DFT results

When a surface Hf atom (bonded to 6 O, and to Cl of the adsorbate; 1.9 Å below the adsorbate-free surface's top heavy atom; one of 2 alike) beside intact adsorbed WCl6 on HfO2(-111) (monoclinic, hydroxylated, 2.3 terminal OH nm⁻² + 2.3 bridging OH nm⁻²) (areal coverage of 0.76 per square nanometer) is calculated with r²SCAN+rVV10 (remark: at best metastable, as a reacted form is lower; a bond of the surface opens), the Hf-O bond length (min) is 2.01 angstrom, the maximum bond distance r_max(Hf–O) is 2.30 angstrom and the substrate–adsorbate bond distance d(Hf–Cl) is 2.79 angstrom.